Computed values

r2SCAN meta-GGA run on chalcopyrite-type zinc tin antimonide, +2.4% strain applied along the [110] axis finished: E_strain = 3.820 meV per atom, σ_uniaxial (tensile > 0) = 1.597 GPa
PET-OMAD-S (machine-learned potential) run on theta-Al2Cu (I4/mcm), -0.75% uniaxial strain along [100] finished: E_strain = 0.250 meV per atom, σ_uniaxial (tensile > 0) = -0.739 GPa
GFN1-xTB (tight binding) run on In2Ga3As5 (Imm2), +3% biaxial strain in the (001) plane, other dimensions held finished: E_strain = 16.66 meV per atom, mean in-plane normal stress in the tension-positive convention = 3.376 GPa
DFT (PBEsol) run on InAl3BAs5 (R3m), shear strain of +1.5% between the [11-20] and [1-100] directions (remark: doubtful: the k-mesh, or the interpolation on it, may be too coarse) finished: E_strain = 0.367 meV per atom, shear stress = 0.450 GPa
r2SCAN meta-GGA run on Ca2AsI (P3m1), +1.12% shear strain between [0001] and [1-100] finished: E_strain = -0.004 meV per atom, shear stress = -0.006 GPa
PET-OMAD-S (machine-learned potential) run on CaMgPd2Si2 (P-3m1), -0.5% strain applied along the [11-20] axis finished: E_strain = 0.249 meV per atom, σ_uniaxial (tensile > 0) = -0.862 GPa
PET-OMAD-S (machine-learned potential) run on Pb4Mg2Se5Te (P-3m1), +2.4% isotropic strain within the (11-20) plane finished: E_strain = 7.877 meV per atom, mean in-plane normal stress in the tension-positive convention = 1.886 GPa
PET-OMAD-S (machine-learned potential) run on As4Te3 (R-3m), ε_biax = +1.6% in the (0001) plane, all other strains zero finished: E_strain = 4.626 meV per atom, mean in-plane normal stress in the tension-positive convention = 1.819 GPa
r²SCAN+D3(BJ) run on Ga4SnSb2Te (Fmm2), +2.4% isotropic strain within the (001) plane finished: E_strain = 7.719 meV per atom, mean in-plane normal stress in the tension-positive convention = 1.734 GPa
GFN1-xTB (tight binding) run on In6P4AsSb (P3m1), -3% isotropic strain within the (0001) plane finished: E_strain = 15.96 meV per atom, mean in-plane normal stress in the tension-positive convention = -3.139 GPa
EAM (force field) run on Cu4Ag2Al9 (C2/m), +1.5% uniaxial strain along [010], other dimensions held finished: E_strain = 1.688 meV per atom, σ_uniaxial (tensile > 0) = 2.238 GPa
CHGNet 0.3.0 (machine-learned potential) run on alpha-tungsten monoboride, uniaxial ε_[100] = +4.5%, ε⊥ = 0 finished: E_strain = 18.08 meV per atom, σ_uniaxial (tensile > 0) = 11.66 GPa